First-principles data

formula, system, theory, remark, result
"BN adsorbate on CoSi2(111), Si-terminated", -, r²SCAN+rVV10//rev-vdW-DF2, the same calculation in rev-vdW-DF2 missed its lab check, E_f [BH3(g)/NH3(g)/H2(g) reference] -0.41 eV
interstitial F in amorphous In-Zn oxide (In:Zn = 1:3), "at a site where it rests at charge -1 as a fluoride ion, with F bonded to In at 2.15 Å, Zn at 2.16 Å, Zn at 2.24 Å, Fermi level at the conduction band minimum, against ½F2", HISS, a learned potential made the glass; not checked against measurements; one site in one model, E_f (q = -1) -3.42 eV
CH2NH2 adsorbed on Al/Ir-terminated IrAl(110), -, RPBE//rev-vdW-DF2, the same calculation in rev-vdW-DF2 missed its lab check, E_f [CH4(g)/NH3(g)/H2(g) reference] 1.16 eV
"CH3C(CH3)CH3 adsorbate on RuAl(100), Al-terminated", -, optB88-vdW//rev-vdW-DF2, the same calculation in rev-vdW-DF2 missed its lab check, formation energy w.r.t. CH4(g) + H2(g) 1.76 eV
Ta(HBr)(NH)Br2 adsorbed on the N-terminated (10-11) surface of ε-TaN, -, rev-vdW-DF2, "this method missed its lab check; some starts fell apart, so it may be short-lived", "formation energy ΔE_f with respect to solid tantalum and gaseous HBr, NH3 and H2 -6.05 eV"
surface-bound Mo(CO)2 on (10-11)-oriented hexagonal MoSi2 with silicon termination, -, RPBE//rev-vdW-DF2, the same calculation in rev-vdW-DF2 missed its lab check; the surface itself rearranges, "formation energy ΔE_f with respect to solid molybdenum and gaseous CH4, H2O and H2 3.72 eV"
interstitial O in amorphous In-Ga-Zn oxide (In:Ga:Zn = 5:1:3), "at a site where it rests at charge 0 as a peroxide ion, with O bonded to Zn at 2.03 Å, In at 2.18 Å, In at 2.65 Å, and O bonded to In at 2.10 Å, In at 2.16 Å, Fermi level at the conduction band minimum, against ½O2", DD-PBE0, "a learned potential made the glass; not checked against measurements, and a related check on crystals missed; a single hole may be bound too weakly; one site in one model", E_f (q = -1) 0.39 eV
CH3CH2C(C)O/Mo(321), -, RPBE//rev-vdW-DF2, the same calculation in rev-vdW-DF2 missed its lab check, E_f [CH4(g)/H2O(g)/H2(g) reference] 3.19 eV
V_O near the a-Hf0.5Zr0.5O2/a-SiO2 interface, "d = 3.1 Å from interface 1 into a-SiO2, local coordination 2 × Si, E_F = E_V (a-Hf0.5Zr0.5O2), μ ref. O2 molecule", HSE06, one site in one model; a nearby site is lower; a lower state of another sort isn't counted; not checked against measurements, E_f (q = +1) 3.74 eV
SiF3/C54-TiSi2(111) (Si-terminated), -, optB88-vdW//rev-vdW-DF2, the same calculation in rev-vdW-DF2 missed its lab check, E_f [HF(g)/SiH4(g)/H2(g) reference] -4.53 eV
an O vacancy in amorphous In-Ga-Zn oxide (In:Ga:Zn = 1:1:4), "mean over sites, Fermi level at the conduction band minimum, against ½O2", DD-PBE0, "a learned potential made the glass; not checked against measurements; some of its traps are shallow in r2SCAN, and may ionise in a larger cell", E_f (q = 0) 3.59 eV
interstitial O in amorphous In-Ga-Zn-O with an In:Ga:Zn atomic ratio of 5:1:6, "site whose q = 0 optimized structure is a peroxide, cation distances 2.04 Å (Zn) and 2.22 Å (In) for one O, 2.36, 2.44 and 2.47 Å (all In) for the other, n-type limit with E_F at the CBM, ½O2 reservoir", HSE06 (relaxed in HSE06), "a learned potential made the glass; not checked against measurements, and a related check on crystals missed; one site in one model", E_f (q = 0) 0.79 eV
interstitial F in amorphous In-Ga-Zn-O with an In:Ga:Zn atomic ratio of 1:3:2, "at a site where it rests at charge -1 as a fluoride ion, with F bonded to Zn at 2.04 Å, Ga at 2.20 Å, In at 2.51 Å, Fermi level at the conduction band minimum, against ½F2", r2SCAN, a learned potential made the glass; not checked against measurements; one site in one model; includes a lasting rearrangement of the glass, E_f (q = -1) -3.65 eV
Ru(cyclo[CCHCHCHCHCH])(chd) adsorbed on Ru(0001) precovered with 1.3 C6H6 per nm², "1.59 nm² cell, chd: 1,3-cyclohexadiene", optB88-vdW//rev-vdW-DF2, the same calculation in rev-vdW-DF2 missed its lab check on clean surfaces, "reaction energy of formation from solid ruthenium, gaseous CH4 and gaseous H2 10.77 eV; adsorption energy difference from the bare surface (positive if weaker) 0.56 eV"
Rh(C2H4)2Cp adsorbed on Rh(211), -, r²SCAN+rVV10//rev-vdW-DF2, "the same calculation in rev-vdW-DF2 missed its lab check; some starts fell apart, so it may be short-lived; the slab's lower magnetic state isn't used", "formation energy (against Rh(C2H4)2Cp(g)) -3.50 eV; reaction energy of formation from solid rhodium, gaseous CH4 and gaseous H2 8.02 eV"
CH2C(CH2)O/Ir(111), -, rev-vdW-DF2, this method missed its lab check, E_f [CH4(g)/H2O(g)/H2(g) reference] 2.14 eV
single Si vacancy in the near-interface region of HfO2 on (001)-oriented Si, "8.5 Å into the Si from interface 1, the upper (001) face of Si against HfO2, at a site bonded to 4 Si, Fermi level at the VBM of Si, against Si", HSE06, one site in one model; not checked against measurements, E_f (q = +2) 4.16 eV; E_f (q = +1) 3.95 eV; E_f (q = 0) 4.21 eV; E_f (q = -2) 5.86 eV
interstitial O in amorphous Ga-Zn oxide (Ga:Zn = 5:1), "at a site where it rests at charge 0 as a peroxide ion, with O bonded to Ga at 1.89 Å, and O bonded to Ga at 1.93 Å, Ga at 1.96 Å, Fermi level at the conduction band minimum, against ½O2", HISS, "a learned potential made the glass; not checked against measurements, and a related check on crystals missed; a single hole may be bound too weakly; one site in one model", E_f (q = -1) -0.24 eV
interstitial N2 in amorphous InGaZnO_x (In:Ga:Zn = 1:1:2), "relative to N2 gas with E_F at the conduction band minimum, for a void-adjacent site whose q = 0 configuration is molecular N2 with neither N metal-bound", HISS, a learned potential made the glass; not checked against measurements; without dispersion; one site in one model, E_f (q = 0) 0.46 eV
"Al(CH3)I adsorbate on Al3Ti(110), Al-terminated", -, r²SCAN+rVV10//rev-vdW-DF2, the same calculation in rev-vdW-DF2 missed its lab check, "formation energy ΔE_f with respect to solid aluminum and gaseous CH4, HI and H2 -1.75 eV"
"CH2CCH adsorbate on TaSi2(10-12), Si-terminated", -, optB88-vdW//rev-vdW-DF2, the same calculation in rev-vdW-DF2 missed its lab check; the surface itself rearranges, formation energy w.r.t. CH4(g) + H2(g) 2.83 eV
atomic Cu adsorbed on Al-terminated θ-CuAl2(001) precovered with 9.6 Cl per nm², simulation cell of 1.46 nm² in the surface plane, r²SCAN+rVV10//rev-vdW-DF2, the same calculation in rev-vdW-DF2 missed its lab check on clean surfaces; the surface itself rearranges; the layer rearranges into a lower form than its reference; an adsorbed atom has sunk below the surface; an adsorbed state may be short-lived; may include a further rebuilding of the surface, formation energy against Cu(s) -0.41 eV; adsorption energy difference from the bare surface (positive if weaker) -0.81 eV
an interstitial H2 molecule in amorphous In-Ga-Zn oxide (In:Ga:Zn = 4:2:3), "mean over sites beside voids, Fermi level at the conduction band minimum, against H2 gas", DD-PBE0, a learned potential made the glass; not checked against measurements, energy to form the defect with net charge 0 and H2 intact 0.27 eV
CHCHCHCHC adsorbed on Si-terminated ZrSi2(021) (axes c < a < b), -, optB88-vdW//rev-vdW-DF2, the same calculation in rev-vdW-DF2 missed its lab check, formation energy w.r.t. CH4(g) + H2(g) 5.32 eV